Task: estimate the scalar-relativistic MP2 result for an isolated neutral N–Ru atom pair (lowest electronic state found, relative to the separate atoms) (remark: not checked against measurements).
Answer: two-body interaction energy at 0.45 Å separation 847.5 eV, two-body interaction energy at 0.5 Å separation 629.4 eV, two-body interaction energy at 0.6 Å separation 352.0 eV, two-body interaction energy at 0.7 Å separation 191.4 eV, two-body interaction energy at 0.8 Å separation 102.2 eV and two-body interaction energy at 0.9 Å separation 53.50 eV

Task: estimate the scalar-relativistic MP2 result for an isolated neutral Zr–Bi atom pair (lowest electronic state found, relative to the separate atoms) (remark: not checked against measurements).
Answer: two-body interaction energy at 0.5 Å separation 3850.9 eV, two-body interaction energy at 0.6 Å separation 2134.7 eV, two-body interaction energy at 0.7 Å separation 1258.2 eV, two-body interaction energy at 0.8 Å separation 757.9 eV, two-body interaction energy at 0.9 Å separation 468.6 eV and two-body interaction energy at 1 Å separation 299.9 eV

Q: What does scalar-relativistic CCSD(T) give for an isolated Li⁰–Li⁰ atom pair (lowest electronic state found, relative to the separate atoms) (remark: not checked against measurements; less sure, as one determinant describes the pair poorly)?
A: The two-body interaction energy at 1.3 Å separation is 2.590 eV.

Q: What does scalar-relativistic PBE0 give for an isolated neutral Si–Ir atom pair (lowest electronic state found, relative to the separate atoms) (remark: not checked against measurements; lacks spin-orbit coupling, which matters here)?
A: The two-body interaction energy at 0.9 Å separation is 188.7 eV, the two-body interaction energy at 1 Å separation is 116.9 eV, the two-body interaction energy at 1.1 Å separation is 71.24 eV, the two-body interaction energy at 1.2 Å separation is 42.96 eV, the two-body interaction energy at 1.3 Å separation is 25.13 eV and the two-body interaction energy at 1.4 Å separation is 13.68 eV.

Task: estimate the scalar-relativistic PBE0 result for an isolated neutral Ge–In atom pair (lowest electronic state found, relative to the separate atoms) (remark: not checked against measurements; the basis may hold a barely bound electron too tightly).
Answer: two-body interaction energy at 0.45 Å separation 3224.8 eV

Task: estimate the scalar-relativistic r2SCAN result for an isolated pair of neutral Co and Pt atoms (lowest electronic state found, relative to the separate atoms) (remark: not checked against measurements).
Answer: two-body interaction energy at 0.35 Å separation 7506.1 eV, two-body interaction energy at 0.4 Å separation 5077.6 eV, two-body interaction energy at 0.45 Å separation 3558.5 eV, two-body interaction energy at 0.5 Å separation 2560.7 eV, two-body interaction energy at 0.6 Å separation 1368.8 eV and two-body interaction energy at 0.7 Å separation 742.5 eV

Task: estimate the scalar-relativistic ωB97M-V result for an isolated neutral Ca–Pb atom pair (lowest electronic state found, relative to the separate atoms) (remark: not checked against measurements).
Answer: two-body interaction energy at 0.7 Å separation 753.4 eV, two-body interaction energy at 0.8 Å separation 459.7 eV and two-body interaction energy at 0.9 Å separation 293.3 eV

Task: estimate the scalar-relativistic r2SCAN result for an isolated neutral Li–Tc atom pair (lowest electronic state found, relative to the separate atoms) (remark: not checked against measurements; r2SCAN's free Tc atom has a configuration that isn't the lowest in CCSD(T)).
Answer: two-body interaction energy at 1.2 Å separation 9.807 eV, two-body interaction energy at 1.3 Å separation 6.466 eV, two-body interaction energy at 1.4 Å separation 4.307 eV, two-body interaction energy at 1.5 Å separation 2.732 eV, two-body interaction energy at 1.6 Å separation 1.714 eV and two-body interaction energy at 1.8 Å separation 0.606 eV

Task: estimate the scalar-relativistic r2SCAN result for an isolated pair of neutral B and Re atoms (lowest electronic state found, relative to the separate atoms) (remark: not checked against measurements).
Answer: two-body interaction energy at 0.2 Å separation 5997.0 eV, two-body interaction energy at 0.25 Å separation 3650.9 eV, two-body interaction energy at 0.3 Å separation 2383.5 eV, two-body interaction energy at 0.35 Å separation 1616.8 eV, two-body interaction energy at 0.4 Å separation 1123.6 eV and two-body interaction energy at 0.45 Å separation 799.5 eV

Task: estimate the scalar-relativistic PBE0 result for an isolated neutral Ni–Ta atom pair (lowest electronic state found, relative to the separate atoms) (remark: not checked against measurements).
Answer: two-body interaction energy at 0.35 Å separation 7304.2 eV, two-body interaction energy at 0.4 Å separation 4913.9 eV, two-body interaction energy at 0.45 Å separation 3416.3 eV, two-body interaction energy at 0.5 Å separation 2442.1 eV, two-body interaction energy at 0.6 Å separation 1305.1 eV and two-body interaction energy at 0.7 Å separation 705.3 eV

Q: What does scalar-relativistic LDA give for an isolated Ge⁰–Ge⁰ atom pair (lowest electronic state found, relative to the separate atoms) (remark: not checked against measurements)?
A: The two-body interaction energy at 2 Å separation is -3.125 eV.

Task: estimate the scalar-relativistic PBE0 result for an isolated pair of neutral Ru and W atoms (lowest electronic state found, relative to the separate atoms) (remark: not checked against measurements; lacks spin-orbit coupling, which matters here).
Answer: two-body interaction energy at 1.1 Å separation 130.5 eV, two-body interaction energy at 1.2 Å separation 76.87 eV, two-body interaction energy at 1.3 Å separation 43.86 eV, two-body interaction energy at 1.4 Å separation 23.71 eV, two-body interaction energy at 1.5 Å separation 11.58 eV and two-body interaction energy at 1.6 Å separation 4.445 eV

Task: estimate the scalar-relativistic Hartree-Fock result for an isolated neutral N–Br atom pair (lowest electronic state found, relative to the separate atoms) (remark: not checked against measurements).
Answer: two-body interaction energy at 0.4 Å separation 994.8 eV, two-body interaction energy at 0.45 Å separation 716.7 eV, two-body interaction energy at 0.5 Å separation 529.5 eV, two-body interaction energy at 0.6 Å separation 309.1 eV, two-body interaction energy at 0.7 Å separation 190.7 eV and two-body interaction energy at 0.8 Å separation 117.2 eV

Task: estimate the scalar-relativistic r2SCAN result for an isolated neutral Ni–Zn atom pair (lowest electronic state found, relative to the separate atoms) (remark: not checked against measurements).
Answer: two-body interaction energy at 0.25 Å separation 8791.3 eV, two-body interaction energy at 0.3 Å separation 5706.4 eV, two-body interaction energy at 0.35 Å separation 3908.9 eV, two-body interaction energy at 0.4 Å separation 2630.6 eV, two-body interaction energy at 0.45 Å separation 1805.1 eV and two-body interaction energy at 0.5 Å separation 1274.5 eV

Q: What does scalar-relativistic LDA give for an isolated pair of neutral Ti and Ag atoms (lowest electronic state found, relative to the separate atoms) (remark: not checked against measurements)?
A: The two-body interaction energy at 0.25 Å separation is 10575.2 eV, the two-body interaction energy at 0.3 Å separation is 6926.3 eV, the two-body interaction energy at 0.35 Å separation is 4648.7 eV, the two-body interaction energy at 0.4 Å separation is 3250.1 eV, the two-body interaction energy at 0.45 Å separation is 2341.0 eV and the two-body interaction energy at 0.5 Å separation is 1731.1 eV.

Task: estimate the scalar-relativistic ωB97M-V result for an isolated pair of neutral Zn and Kr atoms (lowest electronic state found, relative to the separate atoms) (remark: not checked against measurements).
Answer: two-body interaction energy at 1.2 Å separation 52.32 eV, two-body interaction energy at 1.3 Å separation 35.38 eV, two-body interaction energy at 1.4 Å separation 24.17 eV, two-body interaction energy at 1.5 Å separation 16.70 eV, two-body interaction energy at 1.6 Å separation 11.69 eV and two-body interaction energy at 1.8 Å separation 5.996 eV